Calculated properties

[CCSD(T)//ωB97X-D3(BJ)] gas-phase dissociative electron attachment e⁻ + SnH(NMe2)2 → Sn(NMe2)2⁻ + H (remark: not checked against measurements): thermodynamic threshold energy at 0 K = 0.66 eV
[r2SCAN+rVV10] short-circuited oxide capacitor of tetragonal BaTiO3 (001) (P4mm) on SrRuO3(001) and under SrVO3(001), both electrodes with SrO termination, 17 cation planes thick, ending in TiO2, cubic perovskite SrRuO3 and cubic perovskite SrVO3 strained to fit the film, abrupt single-domain model, polarized away from the top interface (remark: not checked against measurements; sensitive to spin; a band edge is near the Fermi level in r2SCAN+rVV10, so carriers may spill into the film): D-field in the middle of the film = 29.5 μC/cm²
[rev-vdW-DF2] Mo((CH3)3CN)2Cl2 adsorbed on Mo(110) precovered with 6.8 Cl per nm², surface cell area 1.75 nm² (remark: a ligand has nearly left the adsorbed molecule): shortest Mo(adsorbate)–Mo(surface) bond length = 2.75 Å, minimum adsorbate–surface N–Mo distance = 2.07 Å, minimum adsorbate–surface Cl–Mo distance = 2.49 Å, d_max(C-C) within the adsorbate = 1.54 Å, maximum Mo–N bond distance in the adsorbate = 1.90 Å, maximum C–N bond distance in the adsorbate = 1.49 Å
[r2SCAN+rVV10] β-Si3N4(0001) with 6.0 NH2 and 6.0 NH per nm², etch step (*N)2(*NH)Si(OCH3) + H2O(g) → (*N)2(*NH)Si(OH) + CH3OH(g) (H2O replacing OCH3), 1.50 nm² cell (remark: charges from the smooth valence density): Bader charge of the reacting Si atom at the transition state = 3.06 e, Bader charge of the reacting H atom at the transition state = 0.65 e
[r2SCAN] WSi2 [I4/mmm], C11b structure, in tension along [111], other stresses relaxed: interatomic distance for the most elongated Si–Si neighbor pair under 0% tensile strain = 2.628 Å, interatomic distance for the most elongated Si–Si neighbor pair under 1% tensile strain = 2.651 Å, interatomic distance for the most elongated Si–Si neighbor pair under 2.5% tensile strain = 2.687 Å, interatomic distance for the most elongated Si–Si neighbor pair under 5% tensile strain = 2.749 Å, interatomic distance for the most elongated Si–Si neighbor pair under 7.5% tensile strain = 2.808 Å, interatomic distance for the most elongated Si–Si neighbor pair under 10% tensile strain = 2.861 Å
[r2SCAN+rVV10] bare Pt(111) surface, reaction WCl5 → WCl4* + Cl* (dissociative adsorption), 1.07 nm² surface cell (remark: its electronic state is in doubt): zero-point vibrational contribution to the activation energy out of the adsorbed precursor state = -0.01 eV, zero-point correction to ETS, with the separated reactants as the zero of energy = 0.01 eV, ΔZPE_ads before reaction = 0.03 eV, change in the product's energy relative to the separated reactants on including ZPE = 0.02 eV
[r2SCAN on HSE06 geometries] wurtzite GaN [P63mc], Nb on Ga's site, charge +1, spin 1/2, about C1 symmetry, nucleus: N with 3 Ga at 1.97 to 1.98 Å and 1 Nb at 2.05 Å, 2.05 Å from the atom with the most spin: ¹⁴N nuclear quadrupole coupling constant = -1.00 MHz, spin-up minus spin-down electron count in the atom's Voronoi cell = 0.043 electrons
[r2SCAN+rVV10] a free-standing (100) film of 6 cation layers cut from polar orthorhombic (Pca21) ZrO2, polar axis c, 1×2 cell, bare, doped with 2 Nd for Zr and 1 O vacancy per 51 Å² cell, dopants in the second cation layer (remark: not checked against measurements): dopant-induced mean bond-vector change of cation layer 1 (layers counted from the face near the dopants) = 0.47 Å, dopant-induced mean bond-vector change of cation layer 2 (layers counted from the face near the dopants) = 0.42 Å, dopant-induced mean bond-vector change of cation layer 3 (layers counted from the face near the dopants) = 0.13 Å, dopant-induced mean bond-vector change of cation layer 4 (layers counted from the face near the dopants) = 0.05 Å, dopant-induced mean bond-vector change of cation layer 5 (layers counted from the face near the dopants) = 0.03 Å, dopant-induced mean bond-vector change of cation layer 6 (layers counted from the face near the dopants) = 0.02 Å
[RPBE on r2SCAN geometries] AuAl2 (purple gold) [Fm-3m, no. 225], Fe dopant on an Au site, rich limits from the elemental reference phases or the onset of spontaneous vacancy formation, neglecting secondary compound phases (remark: not checked against measurements): solution energy of Fe under Au-rich conditions, relative to bulk Fe = 1.05 eV, solution energy of Fe under Al-rich conditions, relative to bulk Fe = -0.20 eV
[PBEsol] 1L CuLaP2Se6 (CuInP2S6 prototype), homogeneous switching at fixed cell (remark: not checked against measurements): switching barrier = 116.15 meV per 10-atom cell
[r2SCAN on HSE06 geometries] hexagonal lanthana [P-3m1, no. 164], pair made of a Zr dopant on a La site and the O vacancy, charge -2, spin 3/2, on the O site with 4 La at a mean 2.39 Å, about C3v symmetry, nucleus: O with 4 La at 2.34 to 2.49 Å, 5.9 Å from the atom with the most spin (remark: in a test radical the isotropic part was over 25% off the all-electron value): a_iso(¹⁷O) = -2.11 MHz, A_dip(¹⁷O) (A∥ = A_iso + 2A_dip) = -0.20 MHz
[r2SCAN ΔSCF on HSE06 geometries] Si0.5Ge0.5 grown pseudomorphically on Si(001), Ge atom (bonded to 3 Si at 2.42 to 2.49 Å; 2.0 Å from the defect's centre; 0.8 Å into the Si0.5Ge0.5 from the interface) at a Si vacancy (charge -1; spin moment 1 μB; 2.1 Å into the Si0.5Ge0.5 from the interface) in a stack (remark: atoms' shifts narrowly missed their lab check; one small model of the interface; the mean of any spin-split line): Ge 2p CLS vs. the same atom with the defect absent = -0.92 eV